When the reaction Mo(NMe2)4 → Mo(NMe2)3* + NMe2* (with one of the surface's O pulled off it and onto the Mo; Mo(NMe2)4 = tetrakis(dimethylamido)molybdenum) on amorphous MoO3 with 4.1 OH per nm² (a model of molybdenum's native oxide) (1.46 nm² cell, gas at 10 Pa) is calculated with transition-state theory on HSE06-D3(BJ)//r²SCAN+rVV10 (remark: r2SCAN+rVV10 missed its lab check on sticking probabilities; from a constrained structure, not a true saddle; its electronic state is in doubt; one patch of a glass that a learned potential made; other bonds change too; with estimated vibrations), the log10 of the net rate per site in s⁻¹ at 150 °C, ignoring competing reactions is -12.7, the log10 of the net rate per site in s⁻¹ at 250 °C, ignoring competing reactions is -7.9, the log10 of the net rate per site in s⁻¹ at 350 °C, ignoring competing reactions is -4.7 and the log10 of the net rate per site in s⁻¹ at 450 °C, ignoring competing reactions is -2.3.

We ran transition-state theory on optB88-vdW//r²SCAN+rVV10 on the reaction [C4H6O2]H* + RuO4 → [C4H6O2]ORuO2(OH)* at a full inhibitor layer of butanoic acid (bound by nPrCOOH + OH* → C4H7O2* + H2O; 3.4 per nm²), less one molecule per cell, on amorphous SiO2 with 4.1×10¹⁴ OH/cm² (supercell area 1.45 nm², p_gas = 10 Pa) (remark: not checked against measurements; one patch of a glass that a learned potential made; the slab has a lower form; with estimated vibrations) and found that its log10 of the net rate per site in s⁻¹ at 150 °C, ignoring competing reactions is -5.5, its log10 of the net rate per site in s⁻¹ at 250 °C, ignoring competing reactions is -5.1 and its log10 of the net rate per site in s⁻¹ at 350 °C, ignoring competing reactions is -6.2.